According to DFT-r2SCAN, an O atom (bonded to 3 In; to 3 In and 1 Ga without the defect; 1.87 Å from the defect) at an O vacancy (charge +2; the missing O was bonded to 2 In and 2 Ga; nearest metals In at 1.8 Å, Ga at 2.1 Å, In at 2.2 Å, Ga at 2.6 Å and Ga at 3.4 Å) in amorphous In-Ga oxide (In:Ga = 2:1) (remark: such values missed their lab check; a learned potential made the glass; includes a lasting rearrangement of the glass) has a ¹⁷O quadrupolar coupling constant C_Q of 4.51 MHz and a quadrupolar asymmetry parameter ηQ of 0.53.